Calculations on C on Te's site in trigonal Te (P3121) with HSE06 yield a distance from the C atom to its nearest neighbour, Te (charge 0) of 2.01 Å, a displacement of the C atom from the lattice site (charge 0) of 1.28 Å, a distance from the C atom to its nearest neighbour, Te (charge -1) of 2.03 Å, a displacement of the C atom from the lattice site (charge -1) of 1.25 Å, a distance from the C atom to its nearest neighbour, Te (charge -2) of 2.02 Å and a displacement of the C atom from the lattice site (charge -2) of 1.14 Å.